Calculated properties

gas-phase dissociative ionization e⁻ + SMe → H2CS⁺ + H + 2 e⁻, parent molecule: methanethiyl radical by PBE0-D3(BJ)//ωB97X-D3(BJ) (remark: not checked against measurements) → thermochemical threshold energy at 0 K 11.52 eV
the Σ59 (7-13)[11-2] symmetric tilt grain boundary in CsCl-type RhAl by LAK + Landauer transport (remark: the same calculation in r2SCAN missed its lab check on pure metals' clean boundaries) → specific resistance 4.06 fΩ m², mean electron reflection probability 63.4 %, Landauer conductance per area 0.1561 ×10¹⁵ S/m²
the gas-phase reaction InMe3(NCMe) → InMe3 + MeCN, NCMe: acetonitrile by r2SCAN-D4//PBE0-D3(BJ) (remark: this method missed its lab check) → bond dissociation enthalpy at 298 K 43.1 kJ/mol
tetragonal BaTiO3(001) thin film (space group P4mm) with platinum (001) top and bottom electrodes shorted together, 16 cation planes thick, ending in TiO2 below and BaO above, fcc Pt strained to fit the film, abrupt single-domain model, polarized toward the top interface, reached by spontaneous reversal from the opposite polarity, at the interface that the polarization points toward by r2SCAN+rVV10 (remark: not checked against measurements) → areal density of contacts from the film's Ba to the electrode's Pt 31.8 per nm², shortest length of contacts from the film's Ba to the electrode's Pt 3.17 Å, mean length of contacts from the film's Ba to the electrode's Pt 3.98 Å
an adlayer of CH3C on Ni(111), 0.85 nm² cell by rev-vdW-DF2 → work function (5.9 per nm²) 3.64 eV, mean Bader charge per adsorbate (5.9 per nm²) -0.34 e, work function (7.1 per nm²) 3.50 eV, mean Bader charge per adsorbate (7.1 per nm²) -0.35 e, work function (8.3 per nm²) 3.38 eV, mean Bader charge per adsorbate (8.3 per nm²) -0.35 e
gaseous Ru(CH2CHCH2)2 by ωB97M-V//ωB97X-D3(BJ) → energy of the triplet relative to the singlet 5.4 kJ/mol
a-InGaZnO4 at a low density of 5.53 g/cm³, O atom (neighbours Ga at 1.90 Å (which has 4 O), Ga at 1.95 Å (4 O), Zn at 2.09 Å (4 O), In at 2.31 Å (4 O); 2.86 Å from the defect) at an O vacancy (charge +2; the missing O was bonded to 1 In and 2 Ga; nearest metals In at 2.1 Å, Ga at 2.6 Å, Ga at 2.6 Å, In at 3.3 Å and Zn at 3.4 Å) by r2SCAN ΔSCF (remark: not checked against measurements; a learned potential made the glass; without the cell's charged background, about 0.2 eV higher per unit of positive charge) → core-level O 1s binding-energy shift (relative to its element's mean in the defect-free film) 1.42 eV
interstitial molecular H2 in amorphous In-Ga-Zn-O with In:Ga:Zn of 5:1:3, averaged over sites neighbouring voids by DD-PBE0 + transition-state theory with r2SCAN prefactors (remark: a learned potential made the glass; not checked against measurements) → log10 of the lowest-barrier hop's rate per second (charge 0, from H2 to one H on metal and a hydroxyl, at 100 °C) 7.3, log10 of the lowest-barrier hop's rate per second (charge 0, from H2 to one H on metal and a hydroxyl, at 250 °C) 8.7, log10 of the lowest-barrier hop's rate per second (charge 0, from H2 to one H on metal and a hydroxyl, at 400 °C) 9.4
amorphous SiO2 with 4.1 OH/nm², reaction O-[C3H9Si]* + Ru(EtCp)(dmpd) → O-Ru(EtCp)* + [C3H9Si]dmpd (Ru(EtCp)(dmpd) = (2,4-dimethylpentadienyl)(ethylcyclopentadienyl)ruthenium) at a full inhibitor layer of (dimethylamino)trimethylsilane (bound by SiMe3(NMe2) + H* → SiC3H9* + C2H7N; 2.8 per nm²), surface cell area 1.45 nm² by ωB97M-V//r2SCAN+rVV10 (remark: not checked against measurements; from a constrained structure, not a true saddle; one patch of a glass that a learned potential made; the slab has a lower form) → transition-state energy (relative to the separated reactants) 3.34 eV, activation barrier (from the adsorbed state) 4.08 eV
bare Ru(0001), surface Ru atom (bonded to 9 Ru, and to C of the adsorbate; 0.1 Å above the adsorbate-free surface's top heavy atom) beside the adsorbed product of the step Cu(acac)2 → Cu(acac)* + acac*, coverage 0.99 per nm² by PBEsol ΔSCF on r2SCAN+rVV10 geometries (remark: its lab check passed, but had no case like this; the product may have lower forms) → core-level Ru 3d5/2 binding energy (from the Fermi level, calibrated to one measured line) 279.76 eV, core-level Ru 3d5/2 binding-energy shift (relative to the substrate's own line) -0.23 eV
platinum (space group Fm-3m), substrate-free layer, 1.11 nm thick, parallel to the (110) plane, d = 8 ML, current parallel to [1-10], T = 300 K by r2SCAN on rescaled PBEsol geometries (remark: not checked against measurements) → ballistic conductance per width (Fermi level shifted by -0.2 eV) 25.6 G₀/nm, ballistic conductance per width (Fermi level shifted by -0.1 eV) 26.8 G₀/nm, ballistic conductance per width (Fermi level shifted by +0.1 eV) 23.7 G₀/nm, ballistic conductance per width (Fermi level shifted by +0.2 eV) 20.6 G₀/nm
bare Mo(110), reaction BuSH → C4H9S* + H* (by C-H scission; BuSH = butanethiol), 1.12 nm² cell, gas at 10 Pa by transition-state theory on rev-vdW-DF2//r2SCAN+rVV10 (remark: this method missed its lab check on sticking probabilities; with estimated vibrations) → log10 of the rate constant of the reaction from the adsorbed state in s⁻¹ (250 °C) 7.0
wurtzite gallium(III) nitride (space group P63mc), vacancy–Mn complex (v(Ga)–Mn(Ga)), spin-polarized, total moment 1 μB at charge state +2 and 2 μB at charge state +1 by HSE06 (remark: the spin is unsure; may be a broken-symmetry spin state; the carrier changes its orbital on the way; such barriers missed their lab check, and real ones can be far lower) → Marcus capture barrier (electron capture at charge +2) 1.65 eV, classical capture barrier from the configuration-coordinate curves (hole capture at charge +1) 0.00 eV, Marcus capture barrier (hole capture at charge +1) 0.00 eV
the gas-phase reaction Zn(iPr-amd)(C2H5) → ZnH(iPr-amd) + C2H4, iPr-amd: N,N'-diisopropylacetamidinate by ωB97M(2)//PBE0-D3(BJ) (remark: not checked against measurements) → reaction enthalpy at 298 K 101.1 kJ/mol
amorphous Al2O3 with 7.2 OH/nm², reaction Mo(CO)6 → Mo(CO)5* + CO at a full inhibitor layer of iodoethane (bound by EtI + H* → C2H5* + HI; 4.5 per nm²), less one molecule per cell,, surface cell area 1.11 nm² by optB88-vdW//r2SCAN+rVV10 (remark: not checked against measurements; one patch of a glass that a learned potential made; the separated products may be too high; the slab has a lower form) → reaction energy (from the separated reactants to the separated products) 0.41 eV
aqueous [Cu(C2H7NO)2]⁺ ion, linear, singlet, ligand bound by 2 amine N, protonated at alcohol O ×2; ligand, in any protonation state: ethanolamine by ωB97M-V/SMD//B3LYP-D4 with 12 explicit outer waters → total intrinsic atomic orbital charge on the outer waters -0.01 e
amorphous indium gallium oxide (In:Ga = 3:1 in atomic ratio) with interstitial hydrogen, charge -1, with H bonded to In at 1.95 Å, In at 2.07 Å, In at 2.08 Å, In at 2.43 Å, and 2.38 Å from the nearest O by r²SCAN (remark: a learned potential made the glass; this method's wavenumbers just missed their lab check) → highest harmonic wavenumber of H 1326 cm-1, Bader charge of H -0.50 e
clean (0001) surface of cobalt, reaction MoO2Cl2 → MoOCl2* + O*, surface cell area 0.84 nm² by optB88-vdW//r2SCAN+rVV10 (remark: not checked against measurements; the product is barely a minimum) → reaction energy (from the separated reactants to the adsorbed products) -1.62 eV
diamond(111), with one H on each top C atom, etch step (*C)3CH + H2O(g) → (*C)3C(OH) + H2(g) (H2O replacing H), 0.88 nm² supercell by HSE06-D3(BJ)//r2SCAN+rVV10 with a CCSD(T) cluster correction (remark: not checked against measurements) → adsorption energy before reaction (negative if bound) -0.10 eV, reaction energy (from the separated reactants to the separated products) 0.93 eV, reaction energy (from the separated reactants to the adsorbed products, before desorption) 0.86 eV, desorption energy of the gaseous product 0.06 eV
wet-etch step in which aqueous HF2⁻ breaks the Si-Ge bond of the SiGe cluster model SiH(GeH3)(OH)-GeH3, 3 additional explicit H₂O, etchant at 1 mol L⁻¹, associative reaction path by r2SCAN-D4/SMD//B3LYP-D4 (remark: this method missed its lab check; in ωB97M-V/SMD it lies below a neighboring minimum, so is no barrier from that side) → Gibbs energy of the fourth transition state relative to the separated reactants (H transfer, 25 °C) 18.0 kJ/mol
Bi segregant at the O-terminated Cu(111)/α-Al2O3(0001) coincidence interface, solute replacing Cu, d = 2.7 Å from the interface plane, solute density 1/0.72 nm⁻², coincidence cell 13:4, twist 13.9°, ε(Al2O3) = -4.2%, -4.2% by r²SCAN (remark: not checked against measurements; an idealized interface, with no sites tried inside the Al2O3; the host has moments that may be an artifact) → segregation energy from a substitutional site in bulk Cu (negative if bound) -0.38 eV
Li + I dissociation channel of the isolated LiI molecule by CCSD(T)//ωB97X-D3(BJ) (remark: not checked against measurements) → bond dissociation energy at 0 K 3.49 eV
one K atom on free-standing monolayer 1H-MoSe2 with two Se vacancies, one in each face and as close as they can be by RPBE on r2SCAN+rVV10 geometries (remark: not checked against measurements; the highest hop lies on one face, not in the crossing; assumes that the spin changes freely) → barrier to pass through the sheet from where it lands 5.33 eV
amorphous In-Ga-Zn oxide (In:Ga:Zn = 2:3:1), Ga atom (bonded to 4 O at 1.80 to 1.88 Å), defect-free, quenched sample 2 by LAK on r2SCAN geometries (remark: such values missed their lab check; a learned potential made the glass) → quadrupole coupling C_Q of ⁷¹Ga -15.5 MHz
lone rhodium adatom at a B step on Rh(111) whose edge has titanium in every second site by transition-state theory on PBEsol (remark: the same calculation in r2SCAN+rVV10 missed its lab check on barriers; the adatom is metastable, as it's lower once it enters or rearranges the surface; the added element's arrangement is assumed) → rate per path of hopping along the step's foot (25 °C) 130 s⁻¹, rate per path of hopping along the step's foot (100 °C) 14000 s⁻¹, rate per path of hopping along the step's foot (250 °C) 2.8e+06 s⁻¹, rate per path of hopping along the step's foot (400 °C) 5.2e+07 s⁻¹
the reaction Me-amd* → CH3NC(CH3)NCH2* + H* on Ni-terminated δ-Ni2Si(100) (axes b < a < c), Me-amd: N,N'-dimethylacetamidinate by rev-vdW-DF2 (remark: not checked against measurements) → reaction energy (each species adsorbed separately) 0.19 eV
gas-phase dissociation AlH2(NHtBu)⁻ → AlH2⁻ + NHtBu by ωB97M-V//ωB97X-D3(BJ) (remark: not checked against measurements; the ion is at best metastable) → dissociation energy at 0 K 3.12 eV
Ge at the Cu(111)/Ru(0001) coincidence interface, one solute atom per 0.72 nm², with Ru strained -2.7% and -2.7% to fit a 13:12 surface-cell match at 16.1° rotation by r²SCAN (remark: not checked against measurements; an idealized interface, with no sites tried inside the Ru) → segregation energy from a substitutional site in bulk Cu (negative if bound) (most stable site) -0.42 eV
4H-SiC (space group P63mc), B on C's site next to B on Si's site, 4H polytype, charge -1, spin 1/2, on the hexagonal site of Si and the quasi-cubic site of C, about Cs symmetry, nucleus: C with 1 B at 1.70 Å and 3 Si at 1.90 to 1.91 Å, 2.92 Å from the atom with the most spin, mean of 2 alike by r2SCAN on HSE06 geometries → net spin on the atom (in its Voronoi cell) 0.051 electrons
clean (110) surface of tungsten, reaction H2 → H* + H*, lateral cell area 1.13 nm², under 10 Pa of gas by transition-state theory on r2SCAN+rVV10 (remark: this method missed its lab check on barriers) → log10 of the reverse rate constant in s⁻¹ (250 °C) 2.4, log10 of the reaction probability per collision (250 °C) 0.0
amorphous 2:1:1 indium-gallium-zinc oxide, O atom (bonded to 3 In at 2.10 to 2.23 Å), quenched sample no. 6, free of defects by LAK on r2SCAN geometries (remark: such values missed their lab check; a learned potential made the glass) → quadrupole coupling C_Q of ¹⁷O 3.06 MHz
F-terminated Si(100)-(2×1) (one F per dimer atom), Ga atom (in C4H10Ga; bonded to 2 C, and to F of the surface) of reacted GaEt3 (split into C4H10FGa (with F from the slab, with no bond to the surface) and C2H5 (on Si)), coverage 0.85 × 10¹⁴ cm⁻² by HSE06 ΔSCF on r2SCAN+rVV10 geometries (remark: its lab check passed, but had no case like this; its calibration, in a metal, may not carry over; other products may be lower) → core-level Ga 2p3/2 binding energy (from the vacuum level of the adsorbate-free surface, calibrated to one measured line) 1123.65 eV